First-principles data

amorphous InGaZnO4 of low density (5.24 g/cm³), Zn atom (neighbours O at 1.88, 1.92, 2.03 and 2.16 Å; nearest metal In at 3.09 Å; 3.86 Å from the defect) at an O vacancy (charge +2; the missing O was bonded to 3 In and 1 Zn; nearest metals In at 2.4 Å, In at 2.6 Å, Zn at 2.8 Å, In at 3.2 Å and Zn at 3.3 Å); r2SCAN ΔSCF (remark: not checked against measurements; a learned potential made the glass; includes a lasting rearrangement of the glass; without the cell's charged background, about 0.2 eV higher per unit of positive charge); EB(Zn 2p) − ⟨EB(Zn 2p, defect-free film)⟩: -0.73 eV
a-InGaO (In:Ga = 3:1), O atom (bonded to 2 In and 1 Ga; 2.93 Å from the defect) at interstitial H (charge +1; as a hydroxyl; nearest metals Ga at 2.5 Å, In at 2.7 Å, Ga at 2.9 Å, Ga at 3.2 Å and In at 3.2 Å); DFT (r2SCAN) (remark: such values missed their lab check; a learned potential made the glass); ¹⁷O quadrupole coupling constant (C_Q): 5.18 MHz; quadrupole asymmetry parameter η: 0.58
gaseous ReBr3, name: rhenium tribromide; PBE0-D3(BJ)//ωB97X-D3(BJ) (remark: not checked against measurements); first vertical ionization energy: 8.44 eV; adiabatic ionisation energy: 7.93 eV; vertical electron affinity (VEA): 2.39 eV; adiabatic electron affinity: 2.50 eV; vertical photodetachment energy of the anion: 2.98 eV
hydroxylated α-Al2O3(0001), with 15.3 bridging OH per nm², band of the O-H stretch of hydrogen-bonded OH bonded to two Al and Hf (2 modes per cell) at the reacting site after the step O-H* + HfI4 → O-HfI3* + HI, 1.4 nm² cell; r2SCAN+rVV10 (remark: such values missed their lab check in r2SCAN+rVV10; the product may have lower forms; rough for a hydrogen-bonded group); Morse-corrected vibrational frequency: 3141 1/cm
otherwise H-covered 4H-SiC(000-1) with bilayer steps, reaction Cl* + H* → HCl(g) (recombinative desorption) at an atom of a step's edge and the lower terrace's nearest (Si-Cl and C-H), 2.62 nm² cell; transition-state theory on r2SCAN+rVV10 (remark: this method missed its lab check on barriers; the products lie above the transition state; the saddle may be that of another motion); common logarithm of the reaction rate constant over the barrier (s⁻¹) at T = 1100 °C: 0.4; common logarithm of the reaction rate constant over the barrier (s⁻¹) at T = 1350 °C: 2.8; common logarithm of the reaction rate constant over the barrier (s⁻¹) at T = 1600 °C: 4.5
β-Si3N4 (P63/m), B on Si's site, charge -1; DFT (r2SCAN); d(B–N) to the closest N atom: 1.60 Å; radial force constant of the shortest B–N pair: 4.5 eV/Å²; separation of boron from its 2nd nearest neighbouring nitrogen atom: 1.62 Å; k_stretch(B–N) for the 2nd closest N atom to B: 3.8 eV/Å²; distance from B to each of its 3rd to 4th closest N neighbors: 1.63 Å; B–N bond-stretching force constant k (3rd–4th closest N atoms): 3.3 eV/Å²
gas-phase dissociative ionization e⁻ + SiBr(OMe) → Si(OMe) + Br⁺ + 2 e⁻; CCSD(T)//ωB97X-D3(BJ) (remark: not checked against measurements); thermochemical threshold at 0 K: 15.58 eV
Cu segregant at the coincidence interface between Rh(111) and β-Si₃N₄(0001), one solute atom per 1.56 nm², matched at 25:3 surface cells, rotated by 30°, Si3N4 strained by 2% and 2%; RPBE (remark: the same calculation in r2SCAN missed its lab check; an idealized interface, with no sites tried inside the Si3N4; includes a transfer of charge that parted faces wouldn't have); Rice-Wang ΔW_sep per solute, solute retained on the cleaved Si₃N₄ surface (< 0 embrittling): 0.99 eV
gas-phase oxidative addition Pt(acac)2 + Si2H6 → Pt(SiH3)2(acac)2, acac: acetylacetonate; PBE0-D3(BJ)//ωB97X-D3(BJ) (remark: the same calculation in ωB97M-V missed its lab check on activation energies); ΔH‡ (298 K, singlet path, vs. separated reactants): 100.6 kJ/mol
OH-terminated m-HfO₂(-111) (terminal OH: 2.3 nm⁻², bridging OH: 2.3 nm⁻²), C atom (in C7H12HfNO; bonded to H, 2 C and Hf; one of 5 alike) of the adsorbed product of the step O-Hf(C5H5)(NMe2)2* + H2O → O-Hf(C5H5)(NMe2)(OH)* + HNMe2 (earlier: HfCp(NMe2)3 binds at O-H and loses NMe2 as HNMe2), coverage 0.76 per nm²; r2SCAN ΔSCF on r2SCAN+rVV10 geometries (remark: not checked against measurements; the product may have lower forms); carbon 1s core-electron binding energy shift (ΔCEBE) relative to C bonded to H, 2 C and Hf in tris(dimethylamino)cyclopentadienyl hafnium vapor: -0.01 eV; initial-state part of the C 1s shift (relative to C bonded to H, 2 C and Hf in gaseous HfCp(NMe2)3): 0.77 eV; final-state (screening) part of the C 1s shift (relative to C bonded to H, 2 C and Hf in gaseous HfCp(NMe2)3): -0.78 eV
a bilayer of GaSe-type In2SSe (S-In-In-Se from the bottom) on InSe in AbbA AbbA stacking, sites lettered from the bottom, anions in capitals, strained to a common lattice; DFT-LDA (remark: not checked against measurements); energy referenced to the AbbA BccB configuration: 82.85 meV per unit cell; d_int (distance between the layers' facing atomic planes): 3.673 Å; potential step (top vacuum minus bottom vacuum): 214.4 mV
Si–H oxidation reaction between SiH₂F-H and CH3C(O)OOH in water, 3 further explicit waters, etchant at 1 mol/L, multistep oxidation; DLPNO-CCSD(T)/CBS//B3LYP-D4 plus ωB97M-V/SMD solvation (remark: this method missed its lab check); ΔG‡ at 25 °C (maximum rise in G from the reactants or any prior minimum): 90.4 kJ/mol; log10 k (Eyring, per bond, k in s⁻¹, 25 °C, 1 M etchant): -3.1